{"compound": "Cu3Ir2", "space_group": "R-3m, rhombohedral", "system": "Ir-193 Moessbauer spectrometry", "method": "DFT-r2SCAN", "isomer shift against Ir metal (Ir) [mm/s]": 0.49}
{"compound": "IrY2Si", "space_group": "Amm2, orthorhombic", "system": "Ir-193 Moessbauer spectrometry", "method": "DFT-r2SCAN", "isomer shift against Ir metal (Ir) [mm/s]": 1.68}